Compound, Space group, Case, Method, Remark, Result, expt.
hcp Cd, P63/mmc, at 6 GPa, r²SCAN, "doubtful: the k-mesh, or the interpolation on it, may be too coarse; without LO-TO splitting", highest zone-center phonon 152 cm⁻¹, -
ordered ScSe0.5Te0.5, No. 166, -, SOGGA, -, formation energy -1.4 eV per atom, -
K3BO3, No. 176, -, LDA, -, formation energy -2.1 eV per atom, -
Pb3Sn2SeTe4, No. 160, -, PBEsol, -, formation energy -0.4 eV per atom, -
Ga6AlSb7, No. 160, -, PET-MAD-S 1.6 (machine-learned potential), without LO-TO splitting, highest zone-center phonon 320 cm⁻¹, -
cotunnite (PbCl2), Pnma, at 4 GPa, GLLB-SC, -, computed band gap 5.9 eV, "PbCl2 (orthorhombic, Pnma) at ambient pressure: band gap = 4.88 eV (298 K)"
Cu3Au-type Mn3Ge, -, "uniaxial strain ∥ [001]: +2.4%, transverse dimensions constant", PBEsol+DMFT, -, largest lasting moment of a d shell in the paramagnet 3.000 μB; largest instantaneous moment of a d shell 3.309 μB, -
In2GaAsSb2, P3m1, -, PBE0-1/3+SOC, -, computed band gap 0.9 eV, -